According to r²SCAN molecular dynamics, one impact of a neutral 15 eV Ar atom on GaN(0001), with three Cl for every four top Ga atoms (incident along the normal, aimed at a point 0.1 Å from the highest atom, which is Cl, on a line that passes 0.13 Å from Cl 2.1 Å above the top and 0.40 Å from Ga at the top, slab at 0 K) (remark: the total energy wasn't well conserved; one trajectory, not a mean) has a max. recoil energy (target N atoms) of 0.68 eV, a max. recoil energy (target Ga atoms) of 8.68 eV and a max. recoil energy (target Cl atoms) of 5.33 eV.